DFT results

delta-AuSn [P63/mmc], Li substituting for Au, 1 in 16 by DFT-LDA (remark: doubtful: it includes the strain energy of another functional's geometry) => substitutional energy -0.6 eV
Ag2BaGeSe4 [#23], Bi(Se), 1 in 16 by HSE06 hybrid DFT (remark: doubtful: it includes the strain energy of another functional's geometry) => substitutional energy 2.4 eV
Sc3NbO [R-3m], Bi substituting for Nb, 1 in 7 by HSE06 hybrid DFT => substitutional energy -3.6 eV
InGaPSb [I212121], Si substituting for P, 1 in 8 by SevenNet-l3i5+D3(BJ) (machine-learned potential) => substitutional energy 1.0 eV
PtRh2Mg6 [#164], Zn(Pt), 1 in 4 by OFR2 (remark: doubtful: it includes the strain energy of another functional's geometry) => substitutional energy 1.9 eV
BiZnSrF [#129], Te(Bi), 1 in 8 by SG4 (remark: doubtful) => substitutional energy -0.6 eV
B2 PdCu [Pm-3m], Na substituting for Cu, 1 in 16 by DFT (PBEsol) => substitutional energy 0.8 eV
Al2InBN4 [#111], Ti(In), 1 in 8 by MACE-MPA-0 (machine-learned potential) => substitutional energy -4.3 eV
Pt2Ag3 [R-3m], Cd substituting for Ag (next to 6 Ag and 6 Pt), 1 in 21 by rev-vdW-DF2 (remark: doubtful: it includes the strain energy of another functional's geometry) => substitutional energy -0.5 eV
AlPd2Zr3 [#123], Hf(Zr) (next to 4 Al, 4 Pd and 4 Zr), 1 in 12 by r2SCAN meta-GGA => substitutional energy 0.1 eV
In2Se [P-3m1], Cd substituting for In, 1 in 18 by DFT (PBEsol) => substitutional energy 0.0 eV
Zn7Ag2 [#162], Cd(Ag), 1 in 6 by PET-OMat-S (machine-learned potential) => substitutional energy 0.3 eV
TiZrPb2O6 [#160], Sb(Pb) (site 2 of 2), 1 in 8 by DFT (PBEsol) (remark: doubtful) => substitutional energy 1.7 eV
AlZr3C2 MAX phase, Mg(Al), 1 in 6 by MACE-MPA-0 (machine-learned potential) => substitutional energy 0.9 eV
Pt3Al [I4/mcm], Pd substituting for Pt (site 1 of 2), 1 in 24 by PET-OMat-S (machine-learned potential) => substitutional energy 0.1 eV
Sn4ZrS7Se3 [#156], P(Se) (site 1 of 3), 1 in 9 by rVV10 => substitutional energy 1.7 eV
Ga3InP3As [#8], S(P) (site 2 of 4), 1 in 12 by DFT (PBEsol) (remark: doubtful: it relaxed to a cell whose proportions differ from the given one's by over 8%) => substitutional energy 0.4 eV
InAg2Mg2 [#127], Zn(In), 1 in 6 by PET-OMAD-S (machine-learned potential) => substitutional energy 0.5 eV
Pd5Ti3 [#123], Na(Ti) (next to 10 Pd and 4 Ti), 1 in 12 by r2SCAN meta-GGA => substitutional energy 2.6 eV
In4AlP4As [Imm2], Zn substituting for In (site 3 of 4), 1 in 12 by DFT-LDA (remark: doubtful: it includes the strain energy of another functional's geometry) => substitutional energy 0.7 eV
D019 Ti3In [P63/mmc], Pb substituting for Ti, 1 in 18 by PET-OMAD-S (machine-learned potential) => substitutional energy 0.7 eV
AgC2N3 [Pnma], Te substituting for Ag, 1 in 8 by optPBE-vdW (remark: doubtful: it includes the strain energy of another functional's geometry) => substitutional energy 1.6 eV
Zr2N2Te [#194], Bi(Te), 1 in 6 by HSE06 hybrid DFT (remark: doubtful: it includes the strain energy of another functional's geometry) => substitutional energy 1.7 eV
Ca2Ni4AlSi3 [C222], Pb substituting for Si (4-fold site), 1 in 9 by OFR2 (remark: doubtful: it includes the strain energy of another functional's geometry) => substitutional energy 1.4 eV
ordered SnS1.6Se0.4 [#164], Bi(Sn) (site 1 of 3), 1 in 15 by rVV10 => substitutional energy 1.0 eV
ZnSr4Ba [#123], Al(Zn), 1 in 4 by DFT (PBEsol) (remark: doubtful) => substitutional energy 0.1 eV
MoV3Ta2 [#166], Cr(V), 1 in 12 by SevenNet-l3i5 (machine-learned potential) => substitutional energy -0.2 eV
Co3Si [#194], Pb(Co), 1 in 18 by MACE-MPA-0 (machine-learned potential) => substitutional energy 3.4 eV
Bi3ScBa4O12 [#229], In(Bi), 1 in 6 by DFT (PBEsol) => substitutional energy -1.4 eV
ordered Ba0.75Sr0.25Mg2 [#156], La(Ba) (next to 3 Ba, 12 Mg and 1 Sr), 1 in 9 by vdW-DF (remark: doubtful: it includes the strain energy of another functional's geometry) => substitutional energy 0.3 eV
In5Ni2Zr [#12], Fe(Ni), 1 in 8 by r2SCAN meta-GGA => substitutional energy 1.0 eV
GaIr2Y5 [#69], Sn(Ga), 1 in 4 by r²SCAN+SOC (remark: doubtful: it includes the strain energy of another functional's geometry) => substitutional energy -0.6 eV